Simulation summary

At the MACE-MPA-0 (machine-learned potential) level, Cs2Sn2Cl5I (Amm2) (+2% biaxial strain in the (001) plane, other dimensions held) shows a strain energy per atom of 4.043 meV/atom and a mean in-plane stress σ_∥ (positive = tensile) of 0.792 GPa. At the PET-MAD-S 1.6+D3(BJ) (machine-learned potential) level, the indium aluminum arsenide In5AlAs6 (P3m1) (-1.5% [1-100] uniaxial strain) shows a strain energy per atom of 1.336 meV/atom and a σ (uniaxial, tension positive) of -1.085 GPa. According to PBEsol, SnSe2O6 (P21/c) ((100) biaxial strain, ε = +2.4%) has a strain energy per atom of 2.427 meV/atom and a mean in-plane stress σ_∥ (positive = tensile) of 1.026 GPa. According to PBEsol, Zn3SSe2 (I-4m2) (+1.6% biaxial strain in the (001) plane) has a strain energy per atom of 2.242 meV/atom and a mean in-plane stress σ_∥ (positive = tensile) of 1.268 GPa.